{"compound": "trigonal Fe2Ga2S5", "space_group": "P-3m1, No. 164", "method": "r2SCAN+rVV10", "remark": "not the ground state", "a-axis lattice constant [Å]": 3.611, "lattice parameter c [Å]": 15.04, "density ρ [g/cm3]": 4.023, "mean nearest-neighbor separation [Å]": 2.317}
{"compound": "monoclinic CsTiSe2", "space_group": "C2/c, No. 15", "method": "LAK", "maximum local spin moment [μ_B]": 0.889}